First-principles data

K2NaAlAs2 [Ibam]
functional: r2SCAN+rVV10
heat of formation: -0.73 eV/atom

WSi [Cmcm]
functional: r2SCAN meta-GGA
heat of formation: -0.04 eV/atom

LiAlTe2 [I-42d]
functional: r2SCAN+rVV10
heat of formation: -0.83 eV/atom

HfTiIr6 [P4/mmm]
functional: r2SCAN meta-GGA
heat of formation: -0.82 eV/atom